crystal & functional & remark & segregation energy relative to the most stable site in bulk Mo (negative = favourable) [eV] \\
\hline
Si diffusion along the Σ5 (210)[001] symmetric tilt grain boundary in bcc Mo & RPBE & the same calculation in r2SCAN missed its lab check & -1.35 \\